First-principles data

- clean Ru(0001) surface, surface Ru atom (bonded to 9 Ru, and to F of the adsorbate; level with the adsorbate-free surface's top heavy atom; one of 7 alike) beside the adsorbed product of the step WF6 → WF5* + F*, coverage = 0.99/nm2: RPBE ΔSCF on r2SCAN+rVV10 geometries (remark: its lab check passed, but had no case like this; the product may have lower forms) Ru 3d5/2 core-level binding energy relative to E_F (calibrated against one experimental peak) 279.76 eV, ruthenium 3d5/2 core-electron binding energy shift (ΔCEBE) from the same level in the substrate -0.23 eV